Simulation summary

As₄S₃ in R3̄m; r2SCAN+rVV10; bulk modulus: 35 GPa [measured: As4S3 (β, Pnma): bulk modulus 17 GPa (298 K, isothermal)]
Li₂NiSn₂ in I4₁/amd; r²SCAN; bulk modulus: 63 GPa